DFT results

- CuHFCl (R3m), +2% biaxial strain in the (0001) plane: r2SCAN+D4 average volume per atom 17.4 Å3/atom
- Hf5MnSb2 (I4/mcm): GGA-PBE average volume per atom 20.8 Å3/atom
- Sn3GeO4 (P21), -3% biaxial strain in the (010) plane: LDA conduction-band effective mass 0.30 m₀
- lead zirconium titanium oxide (Pb3ZrTi2O9) (P4mm, #99): GGA-PBE lattice parameter a 3.924 Å, cell length c 13.99 Å, D_calc 7.341 g/cc, average nearest-neighbor distance 2.038 Å